Simulation summary

According to r2SCAN, CaBiO3 [P21/c] has an enthalpy of formation of -2.00 eV/atom.
According to r2SCAN, a statistically disordered mixed crystal of Y1.467Al2.533C3 [R-3m] (remark: The cell didn't keep the structure that is given, since its atoms moved up to 1.5 Å from their sites, so its values are those of a distorted form) has an enthalpy of formation of -0.15 eV/atom.
At the r²SCAN+U level, W3O7(PO4) [P212121] shows an enthalpy of formation of -2.27 eV/atom.
At the r2SCAN level, a statistically disordered mixed crystal of Cr0.5V0.5 [Im-3m] shows an enthalpy of formation of 0.04 eV/atom.
According to r2SCAN, a statistically disordered mixed crystal of Bi0.133In0.867N [P63mc] (remark: The cell didn't keep the structure that is given, since its atoms moved up to 1.4 Å from their sites, so its values are those of a distorted form) has an enthalpy of formation of 0.06 eV/atom.
According to r2SCAN, rock-salt CdO has an enthalpy of formation of -1.26 eV/atom. Measurements on it find a formation enthalpy of -61 kcal/mol (NaCl structure).
At the r²SCAN+U level, a statistically disordered mixed crystal of Zn0.5Fe0.5Ta2O6 [P42/mnm] shows an enthalpy of formation of -2.88 eV/atom.
According to r2SCAN, a statistically disordered mixed crystal of Te0.167Si2.833N4 [P63/m] has an enthalpy of formation of -1.08 eV/atom.
At the r2SCAN level, a statistically disordered mixed crystal of Cu2ZnGeS2Se2 [I-42m] shows an enthalpy of formation of -0.49 eV/atom.
According to r2SCAN, NiTi3S6 [P-31c] has an enthalpy of formation of -1.40 eV/atom.
According to r2SCAN, YNiGe2 [Cmcm] has an enthalpy of formation of -0.74 eV/atom.
At the r²SCAN+U+rVV10 level, Ba2FeO3Br [P4/nmm] shows an enthalpy of formation of -2.52 eV/atom.
At the r²SCAN+rVV10 level, CdInICl2 [P21/m] shows an enthalpy of formation of -1.00 eV/atom.
According to r²SCAN+rVV10, a statistically disordered mixed crystal of Sc2Te0.312Se2.688 [Fddd] has an enthalpy of formation of -1.91 eV/atom.
According to r2SCAN, a statistically disordered mixed crystal of Mn0.5Fe0.5Pt [P4/mmm] (remark: One of its two starts of the spins gave no result, and may have been far lower, so its energies are only upper limits) has an enthalpy of formation of -0.46 eV/atom.
According to r2SCAN, a statistically disordered mixed crystal of CuB0.75In0.25Se2 [I-42d] has an enthalpy of formation of -0.23 eV/atom.
At the r²SCAN+rVV10 level, Cd2ZnTe2Se [Cmc21] shows an enthalpy of formation of -0.59 eV/atom.
According to r²SCAN+rVV10, C10H14Cl4CoN4 [C2/c] has an enthalpy of formation of -0.31 eV/atom.
According to r2SCAN, a statistically disordered mixed crystal of Y0.267Zr0.733N [Fm-3m] has an enthalpy of formation of -1.94 eV/atom.
At the r²SCAN+rVV10 level, a statistically disordered mixed crystal of Ca1.524Sr1.476SnO [Pm-3m] shows an enthalpy of formation of -1.78 eV/atom.
According to r²SCAN+rVV10, BiS2 [P21] has an enthalpy of formation of -0.36 eV/atom.
According to r2SCAN, a statistically disordered mixed crystal of Lu1.25In0.75O3 [Ia-3] has an enthalpy of formation of -3.08 eV/atom.
According to r2SCAN, a statistically disordered mixed crystal of Lu0.208La1.792O3 [Ia-3] has an enthalpy of formation of -3.68 eV/atom.
According to r²SCAN+rVV10, a statistically disordered mixed crystal of Ge0.114Pb0.886Te [Fm-3m] has an enthalpy of formation of -0.42 eV/atom.
At the r²SCAN+rVV10 level, TaSeS [P-3m1] shows an enthalpy of formation of -1.07 eV/atom.
According to r²SCAN+U+rVV10, CoHfCl6 [C2/c] has an enthalpy of formation of -1.70 eV/atom.
According to r²SCAN+rVV10, NpBr4 [C2/m] has an enthalpy of formation of -1.59 eV/atom. Experimentally, it has a formation enthalpy of -184.5 kcal/mol, or -1.6 eV/atom (298 K, solution calorimetry).
According to r²SCAN+rVV10, a statistically disordered mixed crystal of Ru0.267Pb0.733Te [Fm-3m] (remark: The cell didn't keep the structure that is given, since its atoms moved up to 1.6 Å from their sites and it was strained by 4%, so its values are those of a distorted form) has an enthalpy of formation of -0.19 eV/atom.
According to r2SCAN, a statistically disordered mixed crystal of SrPtCuSb2 [P4/nmm] (remark: The cell didn't keep the structure that is given, since the atoms of one kind of site moved 0.24 Å together, so its values are those of a distorted form) has an enthalpy of formation of -0.67 eV/atom.
At the r2SCAN level, BaGa2Ge2O8 [P21/c] shows an enthalpy of formation of -2.21 eV/atom.
According to r²SCAN+rVV10, Eu3Bi2S4F4 [I4/mmm] has an enthalpy of formation of -2.54 eV/atom.
At the r2SCAN level, a random alloy of Zr2InN0.75C0.25 [P63/mmc] shows an enthalpy of formation of -1.14 eV/atom.